First-principles data

[PET-MAD-S 1.6 (machine-learned potential)] PtSi2Ti (Pmn2_1), (100) facet, 4.0 Å thin film: surface energy per unit area = 1.29 J m-2